Simulation summary

| Formula | Case | Functional | Remark | Only stable charge state within the gap of amorphous InGa3Zn2O8 [e] |
|---|---|---|---|---|
| gallium on the hafnium site near the interface of a-HfO2 on a-InGa3Zn2O8 | d = 0.5 Å from interface 1 into a-HfO2, local coordination 6 × O | DFT (r2SCAN) | one site in one model; shallow levels aren't counted | -1 |
| germanium on the aluminum site near the interface of a-Al2O3 on a-InGa3Zn2O8 | d = 0.1 Å from interface 1 into a-InGa3Zn2O8, local coordination 5 × O | HISS | one site in one model; shallow levels aren't counted | 1 |